Calculations on Ba3Pt (Pnma) (element: Pt) with r2SCAN, with a core hole yield a mean Pt 4f7/2 binding energy with a core hole of 71.29 eV and a range of the Pt 4f7/2 binding energies over the sites of 0.00 eV.
Calculations on PtAu3 (R-3m) (element: Pt) with r2SCAN, with a core hole yield a mean Pt 4f7/2 binding energy with a core hole of 70.73 eV and a range of the Pt 4f7/2 binding energies over the sites of 0.00 eV.